DFT results

gas-phase ion-pair dissociation e⁻ + AlH2(OH) → AlH(OH)⁺ + H⁻ + e⁻ / r2SCAN-D4//ωB97X-D3(BJ) (remark: not checked against measurements) / thermochemical onset at 0 K: 9.96 eV
the gas-phase dissociative ionization e⁻ + PCl2Br → PClBr + Cl⁺ + 2 e⁻ / B2GP-PLYP-D3(BJ)//ωB97X-D3(BJ) (remark: not checked against measurements) / thermochemical onset at 0 K: 16.04 eV
the gas-phase dissociative electron attachment e⁻ + IrH2Cl → IrH2 + Cl⁻ / r2SCAN-D4//ωB97X-D3(BJ) (remark: not checked against measurements) / thermochemical onset at 0 K: -0.03 eV
gas-phase dissociative electron attachment e⁻ + AlMe2(SiMe3) → AlMe(SiMe3)⁻ + CH3 / CCSD(T)//ωB97X-D3(BJ) (remark: not checked against measurements) / thermochemical onset at 0 K: 2.24 eV
gas-phase reaction e + Al(NH2) → NH2⁺ + Al + 2e / PBE0-D3(BJ)//ωB97X-D3(BJ) (remark: not checked against measurements) / thermochemical onset at 0 K: 15.30 eV
appearance of Cl⁺ from gaseous HfCl2Br under electron impact (co-products: HfClBr + 2 e⁻) / r2SCAN-D4//ωB97X-D3(BJ) (remark: not checked against measurements) / thermochemical onset at 0 K: 18.44 eV
gas-phase dissociative ionization e⁻ + SiPh(OMe)2 → SiPh(OMe) + OCH3⁺ (rearranged) + 2 e⁻ / PBE0-D3(BJ)//ωB97X-D3(BJ) (remark: not checked against measurements) / thermochemical onset at 0 K: 10.56 eV
gas-phase ion-pair dissociation e⁻ + WF3Cl3 → WF2Cl3⁺ + F⁻ + e⁻ / ωB97M-V//ωB97X-D3(BJ) (remark: not checked against measurements) / thermochemical onset at 0 K: 9.41 eV
the gas-phase dissociative ionization e⁻ + ZnI2 → ZnI + I⁺ + 2 e⁻ / ωB97M-V//ωB97X-D3(BJ) (remark: not checked against measurements) / thermochemical onset at 0 K: 13.45 eV
dissociative electron attachment to gas-phase RhF2Cl yielding RhFCl⁻ + F / PBE0-D3(BJ)//ωB97X-D3(BJ) (remark: not checked against measurements) / thermochemical onset at 0 K: 0.07 eV
the gas-phase dissociative electron attachment e⁻ + AsH2(OiPr) → AsH(OiPr) + H⁻ / CCSD(T)//ωB97X-D3(BJ) (remark: not checked against measurements) / thermochemical onset at 0 K: 2.22 eV
electron-impact dissociative attachment of CH2CHO gas forming CHCHO and H⁻, parent molecule: vinoxy radical / PBE0-D3(BJ)//ωB97X-D3(BJ) (remark: not checked against measurements; a species has a lower, rearranged form) / thermochemical onset at 0 K: 4.00 eV
the gas-phase dissociative ionization e⁻ + SnFCl2 → SnFCl⁺ + Cl + 2 e⁻ / B2GP-PLYP-D3(BJ)//ωB97X-D3(BJ) (remark: not checked against measurements) / thermochemical onset at 0 K: 12.08 eV
appearance of H⁺ from gaseous ZrH3(SH) under electron impact (co-products: ZrH2(SH) + 2 e⁻) / PBE0-D3(BJ)//ωB97X-D3(BJ) (remark: not checked against measurements) / thermochemical onset at 0 K: 16.55 eV
gas-phase dissociative ionization e⁻ + InEtCl2 → InCl2⁺ + C2H5 + 2 e⁻ / PBE0-D3(BJ)//ωB97X-D3(BJ) (remark: not checked against measurements) / thermochemical onset at 0 K: 10.51 eV
gas-phase dissociative electron attachment e⁻ + HfCpF2 → HfCpF + F⁻ / r2SCAN-D4//ωB97X-D3(BJ) (remark: not checked against measurements) / thermochemical onset at 0 K: 3.62 eV